Calculated properties

ZrS2 on PbI2 | r²SCAN+rVV10 with HSE06 band edges | CBM of ZrS₂ relative to PbI₂: -0.767 eV
Ca(OH)₂/PtSe₂ vdW heterojunction | r²SCAN+rVV10 with HSE06 band edges | CBM of Ca(OH)₂ relative to PtSe₂: 3.03 eV
PtSe₂/BiOI vdW heterojunction | r²SCAN+rVV10 with HSE06 band edges | CBM of PtSe₂ relative to BiOI: 0.643 eV
BN/SnS vdW heterojunction | r²SCAN+rVV10 with HSE06 band edges | CBM of BN relative to SnS: 1.80 eV
SnO/BiITe vdW heterojunction | r²SCAN+rVV10 with HSE06 band edges | CBM of SnO relative to BiITe: 2.42 eV
ZrSe₂/HfNBr vdW heterojunction | r²SCAN+rVV10 with HSE06 band edges | CBM of ZrSe₂ relative to HfNBr: -0.898 eV
WSe₂/Mo₀.₅W₀.₅Se₂ vdW heterojunction | r²SCAN+rVV10 with HSE06 band edges | CBM of WSe₂ relative to Mo₀.₅W₀.₅Se₂: 0.152 eV
HfSe₂/ZrSeS vdW heterojunction | r²SCAN+rVV10 with HSE06 band edges | CBM of HfSe₂ relative to ZrSeS: 0.112 eV
CdCl₂/WSe₂ vdW heterojunction | r²SCAN+rVV10 with HSE06 band edges | CBM of CdCl₂ relative to WSe₂: -0.0320 eV
Mo₀.₅W₀.₅S₂/HfSe₂ vdW heterojunction | r²SCAN+rVV10 with HSE06 band edges | CBM of Mo₀.₅W₀.₅S₂ relative to HfSe₂: 0.737 eV
HfNBr/ZrNCl vdW heterojunction | r²SCAN+rVV10 with HSE06 band edges | CBM of HfNBr relative to ZrNCl: 0.524 eV
SnSe₂/WSeTe vdW heterojunction | r²SCAN+rVV10 with HSE06 band edges (remark: unreliable, as it has next to no gap) | CBM of SnSe₂ relative to WSeTe: -1.52 eV
MgCl₂/ZrNBr vdW heterojunction | r²SCAN+rVV10 with HSE06 band edges | CBM of MgCl₂ relative to ZrNBr: 2.66 eV
GaSe/SnSe₂ vdW heterojunction | r²SCAN+rVV10 with HSE06 band edges | CBM of GaSe relative to SnSe₂: 1.67 eV
Ca(OH)2 on InSe | r²SCAN+rVV10 with HSE06 band edges | CBM of Ca(OH)₂ relative to InSe: 3.09 eV
PbO on In2Se3-tet | r²SCAN+rVV10 with HSE06 band edges | CBM of PbO relative to In₂Se₃-tet: 2.07 eV
GeH/GaTe vdW heterojunction | r²SCAN+rVV10 with HSE06 band edges | CBM of GeH relative to GaTe: 0.364 eV
SnSe/SnSe₂ vdW heterojunction | r²SCAN+rVV10 with HSE06 band edges (remark: unreliable, as it has next to no gap) | CBM of SnSe relative to SnSe₂: 1.33 eV
Mo₀.₂₅W₀.₇₅Te₂/ZrS₂ vdW heterojunction | r²SCAN+rVV10 with HSE06 band edges (remark: unreliable, as it has next to no gap) | CBM of Mo₀.₂₅W₀.₇₅Te₂ relative to ZrS₂: 1.18 eV
MoTe₂/ZrSSe vdW heterojunction | r²SCAN+rVV10 with HSE06 band edges (remark: unreliable, as it has next to no gap) | CBM of MoTe₂ relative to ZrSSe: 1.09 eV
SnO/Mo₀.₂₅W₀.₇₅Se₂ vdW heterojunction | r²SCAN+rVV10 with HSE06 band edges | CBM of SnO relative to Mo₀.₂₅W₀.₇₅Se₂: 1.40 eV
PtSSe on ZrS2 | r²SCAN+rVV10 with HSE06 band edges | CBM of PtSSe relative to ZrS₂: 1.03 eV
ZrSeS/MoSi₂N₄ vdW heterojunction | r²SCAN+rVV10 with HSE06 band edges | CBM of ZrSeS relative to MoSi₂N₄: -1.33 eV
PtS₂/InSe vdW heterojunction | r²SCAN+rVV10 with HSE06 band edges | CBM of PtS₂ relative to InSe: -0.175 eV